Zr5Sn3P (space group P63/mcm), (10-11) surface, ending in half a plane of Zr2P over ZrSn by r2SCAN → outer atoms move out from slab middle (Zr) -0.32 Å, outer atoms move out from slab middle (P) 0.33 Å
Sc$_2$Ni (110) (space group #227), top layer Sc$_3$Ni$_2$, then Ni and, on the other side, top layer Ni, then 2 Sc by r2SCAN → mean surface energy 1.56 J/m², mean tensile surface stress averaged over directions 0.5 N/m
Fe$_5$B$_2$ (111) (space group #65), top layer B, then Fe by r2SCAN → outer atoms move out from slab middle (B) -0.02 Å
MgBeSn$_2$P$_4$ (110) (space group #82), top layer P, then MgSn, from the bulk band edges by r2SCAN → electron affinity 3.75 eV
Nb$_{2.25}$Ti$_{0.75}$Se$_4$ (space group #176), statistically disordered mixed crystal by r2SCAN → volume 22.0 Å³/atom
SiC (space group P3m1), Al on Si's site, site 1b at 1/3 2/3 0.2 by r2SCAN with HSE06 band edges (remark: further charges may be stable) → unpaired electrons (charge 0) 1, unpaired electrons (charge -1) 0.00
CrMoF6 (space group R-3), (01-12) surface, ending in F over 2 F, from the bulk band edges by HSE06 → electron affinity 5.08 eV
MgNi4O5(O2)2 (space group P2/c) by r2SCAN → nearest neighbours (O–O) 1.34 Å, nearest neighbours (Ni–O) 1.82 Å, nearest neighbours (Mg–O) 2.10 Å